GGA-PBEsol run on tetragonal LiAgSn2Te2F2 (P-4m2, no. 115) finished: formation energy = -1.06 eV/atom
GGA-PBEsol run on rhombohedral PtNi3Cu3Al (R3m, no. 160) finished: formation energy = -0.16 eV/atom
r2SCAN+D3(BJ) run on trigonal Bi3TeS2 (P-3m1, no. 164) finished: formation energy = -0.32 eV/atom
PET-OMat-S (machine-learned potential) run on tetragonal MgCoPb (P4/nmm, no. 129) finished: formation energy = 0.09 eV/atom
SevenNet-l3i5 (machine-learned potential) run on CdLaAu2Zn2 (P-3m1) finished: formation energy = -0.50 eV/atom
MACE-MPA-0 (machine-learned potential) run on Y3TaO7 (Cmcm) finished: formation energy = -3.56 eV/atom
LAK run on rhombohedral magnesium gallium selenide (MgGa2Se4) (R3m, no. 160) (remark: doubtful: it includes the strain energy of another functional's geometry) finished: formation energy = -0.74 eV/atom
MS1 run on tetragonal Sc4ZrAu (P4/mmm, no. 123) (remark: doubtful: it includes the strain energy of another functional's geometry) finished: formation energy = -0.28 eV/atom
HSE06 run on Ba2TlNbO6 (I4/m) finished: formation energy = -2.47 eV/atom
r²SCAN run on Mn4Co2PdNi (Amm2) finished: formation energy = -0.26 eV/atom
RPA@PBEsol run on cubic FeGa (Pm-3m, no. 221) (remark: doubtful: it includes the strain energy of another functional's geometry) finished: formation energy = -0.08 eV/atom
PET-OMat-S (machine-learned potential) run on orthorhombic Ru2Ni3 (Immm, no. 71) finished: formation energy = 0.11 eV/atom
HSE06 run on tetragonal MnAl2 (P4/mmm, no. 123) (remark: doubtful: it includes the strain energy of another functional's geometry) finished: formation energy = 0.11 eV/atom
LDA run on Ti3S3Se2Te (P3m1) (remark: doubtful: it includes the strain energy of another functional's geometry) finished: formation energy = -1.09 eV/atom
HSE06 run on tetragonal K2TlNbO4 (I-42m, no. 121) finished: formation energy = -2.02 eV/atom
HSE06 run on Au2GeS3 (Imm2) (remark: doubtful: it includes the strain energy of another functional's geometry) finished: formation energy = -0.02 eV/atom
LDA run on rhombohedral Ta2TiCo9 (R3m, no. 160) finished: formation energy = -0.35 eV/atom
r²SCAN run on orthorhombic Pb2Cd3SeTe4 (Immm, no. 71) finished: formation energy = -0.46 eV/atom
revTPSS run on orthorhombic BeSiAs2 (Amm2, no. 38) finished: formation energy = -0.14 eV/atom
GGA-PBEsol run on monoclinic Si3CSe8 (C2, no. 5) finished: formation energy = -0.05 eV/atom
HSE06 run on tetragonal Ru3IrNiAl5 (P4mm, no. 99) finished: formation energy = -0.94 eV/atom
r2SCAN+SOC run on orthorhombic V5W3Pd4 (Imm2, no. 44) (remark: doubtful: it includes the strain energy of another functional's geometry) finished: formation energy = -0.12 eV/atom
MS-B86bl run on orthorhombic Ta2Zn3Al3 (Pmmm, no. 47) (remark: doubtful: it includes the strain energy of another functional's geometry) finished: formation energy = -0.18 eV/atom
r²SCAN run on orthorhombic MoPd3Rh5 (Imm2, no. 44) finished: formation energy = -0.07 eV/atom